Computed values

| compound | symmetry | system | functional | remark | result |
|---|---|---|---|---|---|
| Ga5PAs2Sb2 | Cm | (010) surface, 4.1 Å film | r2SCAN | - | electron affinity (EA) 3.70 eV |
| Ca5PdAu4 | - | (110) film, about 8 Å thick, with Ag for the outermost Au | PBEsol | - | E_vac − EF 3.06 eV |
| Cs2PdCuCl6 | #139 | neutral v_{Cl} defect (next to 1 Cu and 1 Pd), 30-atom simulation cell | r2SCAN | - | electronic density of states near the Fermi level (within about 0.4 eV) 0.254 states/eV per atom |
| (11-20) SrPtGa surface | #187 | 4.3 Å thick film | PET-OMAD-S (machine-learned potential) | - | specific surface energy 0.83 J/m² |
| Ge4C | - | (11-20) film, about 7 Å thick ({110} on the underlying cubic axes), with Sn for the outermost Ge | PBEsol | doubtful | electronic density of states near the Fermi level (within about 0.2 eV) 0.333 states/eV per atom |
| (100) RbCuO2 surface | #63 | 9.7 Å thick film | PBEsol | - | specific surface energy 0.23 J/m² |
| Hf5TiC3N3 | #156 | neutral v_{N} defect (site 1 of 3), 36-atom simulation cell | r2SCAN | - | average displacement of first-nearest-neighbor atoms away from the defect site 0.106 Å; largest host-atom relaxation distance 0.162 Å |
| PdF5 | #15 | neutral F_{i} defect, 36-atom cell, Pd-rich growth conditions | r2SCAN | doubtful: it includes the strain energy of another functional's geometry | formation energy 1.97 eV |
| Sc3Rh2Al | P4/mmm | (110) surface, 9.1 Å film | SG4 | - | E_vac − EF 3.88 eV |
| BaScAsO5 | #15 | neutral v_{Sc} defect, 32-atom simulation cell | r2SCAN | doubtful: the cell isn't fully relaxed | net spin magnetic moment per cell 3 μB; largest local spin magnetic moment μ_spin 0.808 μB |
| In5GaPSb5 | Cm | neutral In vacancy (site 1 of 5), 36-atom cell, from the pure elements | optB88-vdW | doubtful: it includes the strain energy of another functional's geometry | formation energy 1.35 eV |
| (110) Pt3Au surface | #47 | 4.6 Å thick film | PBEsol | - | calculated electronic band gap 0.00 eV |
| HHgOF | #31 | - | SCAN | doubtful | mh* (harmonic average over directions) 1.423 m_e |
| (001) ScBiO3 surface | #14 | 3.8 Å thick film | HISS | - | calculated electronic band gap 5.70 eV |
| (100) NaLiZnO2 surface | #12 | 15.8 Å thick film | r2SCAN | - | electron affinity (EA) 1.88 eV |
| TiNb3CN3 | #221 | P_{C} defect, site fraction 1/4 | HSE06 | doubtful: it includes the strain energy of another functional's geometry | substitution energy E_sub 2.12 eV |